First-principles data

The (001) surface of monoclinic wolframite-type CuWO4 (P2/c) (5.0 Å film) was studied in PBEsol (remark: not the ground state), where its total magnetic moment per atom equals 0.17 μB/atom.
Within rev-vdW-DF2, BaIrRh₂In₄ (#12) is found to have an electronic DOS in a window of about ±0.4 eV centered on the Fermi energy of 0.549 states/eV per atom.
A film, in (110) orientation, of Ca₂YZn₃ (thickness ~8 Å, Ba replacing the outermost Ca atoms) was studied in rev-vdW-DF2, where its work function Φ equals 2.84 eV.
Within optPBE-vdW, MgTi₂Mo (#123) is found to have an E_f of -0.03 eV/atom.
the (101̄0) UHg₂ surface (#191) (t_film = 4.4 Å) was studied in PBEsol+SOC, where its total magnetic moment per atom equals 1.16 μB/atom.
the (010) ordered CdS₀.₂Se₀.₂Te₀.₆ surface (#8) (t_film = 4.4 Å) was studied in PBEsol, where its E_vac − E_CBM equals 3.56 eV.
the (100) ordered In₀.₂₅Ga₀.₇₅ surface (#139) (t_film = 10.2 Å) was studied in r²SCAN, where its average nearest-neighbor distance equals 2.897 Å, its vertical distance between the film's topmost and bottommost nuclei equals 8.963 Å and its minimum nearest-neighbour distance equals 2.791 Å.
Within vdW-DF-cx, an In-on-Cd substitution in CdHg₂SeTe₂ (#5) (1/4 substitution) (remark: doubtful: it includes the strain energy of another functional's geometry) is found to have a substitution energy E_sub of -0.10 eV.
Neutral antisite In on the Sb sublattice in ordered InAs₀.₅Sb₀.₅ (#26) (vs. pure elements, 32 atoms/cell) was studied in TM (remark: doubtful: it includes the strain energy of another functional's geometry), where its ΔEf equals 1.61 eV.
ordered MgMo₀.₇₅W₀.₂₅N₂ (#44) was studied in SevenNet-0 (machine-learned potential), where its vt (polycrystal) equals 3.536 km/s and its θD from elastic constants equals 552.5 K.
Within r2SCAN+SOC, a Ge-on-P substitution in Sc₆P₂As₃Sb (#12) (1/6 substitution) is found to have an electronic DOS in a window of about ±0.4 eV centered on the Fermi energy of 0.173 states/eV per atom.
Within PBEsol+SOC, a Sr-on-Ta substitution in fergusonite YTaO₄ (#15) (1/4 substitution) is found to have a net μ_spin per cell of 2.998 μB, a maximum local spin moment of 0.458 μB and a maximum magnitude of the site-projected orbital moment of 0.003 μB.
Within HSE06, the (112̄0) Pb₃CdSnS₅ surface (#160) (t_film = 4.1 Å) is found to have an E_vac − E_CBM of 2.83 eV.
CaZn₂Sb₂ (#38) was studied in HSE06, where its electronic DOS in a window of about ±0.4 eV centered on the Fermi energy equals 0.060 states/eV per atom.
Within SevenNet-l3i5 (machine-learned potential), Hf₃SiC (#63) is found to have an E_f of -0.87 eV/atom.
Within r2SCAN+D3(BJ), a sheet of CdAt2 (R-3m) (2 layers) is found to have a harmonic mean of the directional hole effective masses of 0.488 m₀.